{"compound": "Mg2CdHg2Te5", "space_group": "C2", "method": "PET-OMAD-S (machine-learned potential)", "relative energy E_rel (reference: C222 ordering) [meV per atom]": -0.243}
{"compound": "1T-SiTe2", "space_group": "P-3m1", "system": "+1.5% uniaxial strain along [11-20]", "method": "HSE06+D3(BJ)", "computed band-gap energy [eV]": 0.00}
{"compound": "ScAl2GaN4", "space_group": "Cmmm", "method": "B1WC", "computed band-gap energy [eV]": 3.38}
{"compound": "Y5NiSe4", "space_group": "I4/m", "system": "+2.4% biaxial strain in the (001) plane", "method": "r²SCAN", "DOS within ~0.2 eV of E_F [states/eV per atom]": 0.720, "strain energy [meV per atom]": 12.91, "average in-plane normal stress (+ tensile, − compressive) [GPa]": 3.265}
{"compound": "spinel Ge2SiN4", "method": "PBEsol", "lattice parameter a [Å]": 8.073, "calculated density [g/cc]": 5.792, "avg. NN distance r_NN [Å]": 1.853, "minimum distance from N to its nearest neighbors [Å]": 1.799, "longest N–X distance (X = first-shell neighbor) [Å]": 1.989}
{"compound": "MnFe11Co4Pd2Ni2", "space_group": "I4mm", "method": "PET-OMat-S (machine-learned potential)", "frequency of the lowest Γ-point optical mode (negative values denote imaginary frequencies) [1/cm]": 69.29}
{"compound": "TaSn3Se6Te2", "space_group": "P-6m2", "method": "HSE06+D3(BJ)", "DOS within ~0.4 eV of E_F [states/eV per atom]": 0.375}
{"compound": "Sc3Sn3Si2", "space_group": "P-62m", "method": "MGGAC", "DOS within ~0.2 eV of E_F [states/eV per atom]": 0.533}
{"compound": "Hf3C2Sb", "space_group": "P63/mmc", "system": "-0.75% biaxial strain in the (0001) plane", "method": "r²SCAN", "DOS within ~0.4 eV of E_F [states/eV per atom]": 0.312, "strain energy [meV per atom]": 1.931, "average in-plane normal stress (+ tensile, − compressive) [GPa]": -2.630}
{"compound": "Rb4RuO4", "space_group": "C2/m", "method": "HSE06", "computed band-gap energy [eV]": 1.97}
{"compound": "Hf3Rh4Ni", "space_group": "P4/mmm", "method": "PET-OMat-S (machine-learned potential)", "remark": "without LO-TO splitting", "highest phonon wavenumber at q = 0 (without LO–TO splitting) [1/cm]": 183}
{"compound": "Hf3TaS2Te5Se", "space_group": "Pm", "system": "+1.5% biaxial strain in the (010) plane", "method": "HSE06+D3(BJ)", "DOS within ~0.4 eV of E_F [states/eV per atom]": 0.292, "strain energy [meV per atom]": 3.158, "average in-plane normal stress (+ tensile, − compressive) [GPa]": 1.277}